First-principles data

We ran transition-state theory on rev-vdW-DF2//r2SCAN+rVV10 on the reaction Mo(CO)6 → Mo(CO)5* + CO at a full inhibitor layer of (dimethylamino)trimethylsilane (bound by SiMe3(NMe2) + H* → SiC3H9* + C2H7N; 2.8 per nm²) on a-SiO2 slab with 4.1 surface OH per nm² (surface cell area 1.45 nm², p = 10 Pa) (remark: not checked against measurements; one patch of a glass that a learned potential made; the slab has a lower form; with estimated vibrations) and found that its Arrhenius activation energy at 250 °C, relative to the adsorbed state is 2.25 eV, its log k (base 10, k in s⁻¹) for the surface reaction from the adsorbed state at 250 °C is -9.6, its base-10 logarithm of the reverse rate coefficient in s⁻¹ at 250 °C is 7.0 and its log10 of the reactive uptake coefficient at 250 °C is -22.7. When the reaction Hf(NMe2)4 → C8H23HfN4* + H* (by C-H scission; Hf(NMe2)4 = tetrakis(dimethylamido)hafnium) at a full inhibitor layer of (dimethylamino)dimethyl(octyl)silane (bound by SiMe2(nOct)(NMe2) → SiC12H28N* + ½ H2; 1.3 per nm²) on bare (111) face of copper (surface cell area 1.48 nm², p = 10 Pa) is calculated with transition-state theory on r2SCAN+rVV10 (remark: not checked against measurements; an unconfirmed saddle; the inhibitors move aside, over an unknown barrier; with estimated vibrations), the Arrhenius activation energy at 250 °C, relative to the adsorbed state is 1.28 eV, the log10(A / s⁻¹) for the reaction from the adsorbed state at 250 °C is 9.9, the log k (base 10, k in s⁻¹) for the surface reaction from the adsorbed state at 250 °C is -2.4, the base-10 logarithm of the reverse rate coefficient in s⁻¹ at 250 °C is 12.9 and the log10 of the reactive uptake coefficient at 250 °C is -15.6. When the reaction SiMe2(NMe2)2 → C6H17N2Si* + H* (by C-H scission; SiMe2(NMe2)2 = bis(dimethylamino)dimethylsilane) on bare Mo(110) (1.12 nm² cell, gas at 10 Pa) is calculated with transition-state theory on rev-vdW-DF2//r2SCAN+rVV10 (remark: this method missed its lab check on sticking probabilities; crowded by its periodic images; with estimated vibrations), the Arrhenius activation energy at 250 °C, relative to the adsorbed state is 0.23 eV and the log k (base 10, k in s⁻¹) for the surface reaction from the adsorbed state at 250 °C is 11.0. We ran transition-state theory on HSE06-D3(BJ)//r2SCAN+rVV10 on the reaction O-H* + MoCl5 → O-MoCl4* + HCl at a full inhibitor layer of acetic acid (bound by AcOH + OH* → C2H3O2* + H2O; 4.1 per nm²), less one molecule per cell, on amorphous TiO2 with 4.1 OH per nm² (1.46 nm² cell, gas at 10 Pa) (remark: not checked against measurements; from a constrained structure, not a true saddle; one patch of a glass that a learned potential made; with estimated vibrations) and found that its Arrhenius activation energy at 400 °C, relative to the adsorbed state is 0.08 eV, its log k (base 10, k in s⁻¹) for the surface reaction from the adsorbed state at 400 °C is 12.6 and its log10 of the reactive uptake coefficient at 400 °C is 0.0. We ran transition-state theory on optB88-vdW//r2SCAN+rVV10 on the reaction [C6H13S]* + HfCl4 → Cl* + [C6H13S]HfCl3 at a full inhibitor layer of hexanethiol (bound by HexSH → C6H13S* + ½ H2; 6.1 per nm²) on bare (110) face of tungsten (surface cell area 1.48 nm², p = 10 Pa) (remark: not checked against measurements; a higher saddle may lie on the way; an unconfirmed saddle; with estimated vibrations) and found that its Arrhenius activation energy at 250 °C, relative to the adsorbed state is 2.74 eV, its log k (base 10, k in s⁻¹) for the surface reaction from the adsorbed state at 250 °C is -14.6 and its log10 of the reactive uptake coefficient at 250 °C is -29.0. When the reaction aniline → NHPh* + H* (by N-H scission) on bare (0001) face of ruthenium (surface cell area 1.01 nm², p = 10 Pa) is calculated with transition-state theory on optB88-vdW//r2SCAN+rVV10 (remark: r2SCAN+rVV10 missed its lab check on sticking probabilities; with estimated vibrations), the Arrhenius activation energy at 250 °C, relative to the adsorbed state is 0.76 eV, the log k (base 10, k in s⁻¹) for the surface reaction from the adsorbed state at 250 °C is 5.9, the base-10 logarithm of the reverse rate coefficient in s⁻¹ at 250 °C is 5.1 and the log10 of the reactive uptake coefficient at 250 °C is 0.0. We ran transition-state theory on optB88-vdW//r2SCAN+rVV10 on the reaction [C5H7O2]* + HfI4 → I* + [C5H7O2]HfI3 at a full inhibitor layer of acetylacetone (enol) (bound by Hacac + NH2* → C5H7O2* + NH3; 3.4 per nm²) on amorphous Si3N4 with 4.3 NH2 and 4.3 NH per nm² (1.16 nm² cell, gas at 10 Pa) (remark: not checked against measurements; a higher saddle may lie on the way; its edge-sharing tetrahedra may be unusually reactive; one patch of a glass that a learned potential made; the slab has a lower form; with estimated vibrations) and found that its Arrhenius activation energy at 250 °C, relative to the adsorbed state is 3.83 eV, its log k (base 10, k in s⁻¹) for the surface reaction from the adsorbed state at 250 °C is -23.8, its base-10 logarithm of the reverse rate coefficient in s⁻¹ at 250 °C is -15.9 and its log10 of the reactive uptake coefficient at 250 °C is -29.1. We ran transition-state theory on rev-vdW-DF2//r2SCAN+rVV10 on the reaction O-H* + MoCl5 → O-MoCl4* + HCl at a full inhibitor layer of 3-hexyne (bound by hexyne + H* → C6H11*; 2.7 per nm²) on amorphous MoO3 with 4.1 × 10¹⁴ OH/cm² (model of Mo native oxide) (surface cell area 1.46 nm², p = 10 Pa) (remark: not checked against measurements; a higher saddle may lie on the way; from a constrained structure, not a true saddle; one patch of a glass that a learned potential made; the products lie above the transition state; with estimated vibrations) and found that its Arrhenius activation energy at 400 °C, relative to the adsorbed state is 0.76 eV, its log k (base 10, k in s⁻¹) for the surface reaction from the adsorbed state at 400 °C is 8.5 and its log10 of the reactive uptake coefficient at 400 °C is -5.7. We ran transition-state theory on r2SCAN+rVV10 on the reaction C6H6N* + H2O → aniline + OH* at a full inhibitor layer of aniline (bound by aniline → C6H6N* + ½ H2; 4.5 per nm²) on bare TiN(100) surface (surface cell area 1.78 nm², p = 10 Pa) (remark: this method missed its lab check on layers' densities and losses) and found that its Arrhenius activation energy at 250 °C, relative to the adsorbed state is 0.07 eV, its log10(A / s⁻¹) for the reaction from the adsorbed state at 250 °C is 12.8, its log k (base 10, k in s⁻¹) for the surface reaction from the adsorbed state at 250 °C is 12.0, its base-10 logarithm of the reverse rate coefficient in s⁻¹ at 250 °C is 10.7, its E_A (Arrhenius) for volatile product desorption at 250 °C is 1.62 eV and its log10(ν_des / s⁻¹) of the gaseous product at 250 °C is 18.6. We ran transition-state theory on HSE06-D3(BJ)//r2SCAN+rVV10 on the reaction [C5HF6O2]* + HfCp(NMe2)3 → NMe2* + [C5HF6O2]Hf(C5H5)(NMe2)2* (HfCp(NMe2)3 = (cyclopentadienyl)tris(dimethylamido)hafnium) at a full inhibitor layer of hexafluoroacetylacetone (enol) (bound by Hhfac + OH* → C5HO2F6* + H2O; 2.5 per nm²) on a-HfO2 slab with 6.7 surface OH per nm² (surface cell area 1.19 nm², p = 10 Pa) (remark: not checked against measurements; from a constrained structure, not a true saddle; one patch of a glass that a learned potential made; with estimated vibrations) and found that its Arrhenius activation energy at 250 °C, relative to the adsorbed state is 4.63 eV, its log k (base 10, k in s⁻¹) for the surface reaction from the adsorbed state at 250 °C is -36.5 and its log10 of the reactive uptake coefficient at 250 °C is -50.8. When the reaction O-H* + MoOF4 → O-MoOF3* + HF at a full inhibitor layer of (dimethylamino)trimethylsilane (bound by SiMe3(NMe2) + H* → SiC3H9* + C2H7N; 2.7 per nm²), less one molecule per cell, on amorphous Al2O3 with 7.2 OH per nm² (1.11 nm² cell, gas at 10 Pa) is calculated with transition-state theory on HSE06-D3(BJ)//r2SCAN+rVV10 (remark: not checked against measurements; one patch of a glass that a learned potential made; the slab has a lower form; with estimated vibrations), the Arrhenius activation energy at 400 °C, relative to the adsorbed state is 0.76 eV, the log k (base 10, k in s⁻¹) for the surface reaction from the adsorbed state at 400 °C is 7.5, the base-10 logarithm of the reverse rate coefficient in s⁻¹ at 400 °C is 2.3, the E_A (Arrhenius) for volatile product desorption at 400 °C is 0.80 eV, the log10[k_des(product) (s⁻¹)] at 400 °C is 8.1 and the log10 of the reactive uptake coefficient at 400 °C is -0.1. When the reaction O-H* + Ru(tmm)(CO)3 → O-Ru(CO)3(tmm·H)* (Ru(tmm)(CO)3 = tricarbonyl(trimethylenemethane)ruthenium) at a full inhibitor layer of butanethiol (bound by BuSH + OH* → C4H9S* + H2O; 3.1 per nm²), less one molecule per cell, on a-Ta2O5 slab with 4.7 surface OH per nm² (surface cell area 1.27 nm², p = 10 Pa) is calculated with transition-state theory on HSE06-D3(BJ)//r2SCAN+rVV10 (remark: not checked against measurements; an unconfirmed saddle; one patch of a glass that a learned potential made; the slab has a lower form; with estimated vibrations), the Arrhenius activation energy at 250 °C, relative to the adsorbed state is 0.85 eV, the log k (base 10, k in s⁻¹) for the surface reaction from the adsorbed state at 250 °C is 4.2, the base-10 logarithm of the reverse rate coefficient in s⁻¹ at 250 °C is 6.0 and the log10 of the forward rate per site in s⁻¹ at 250 °C, ignoring the reverse reaction is 0.3.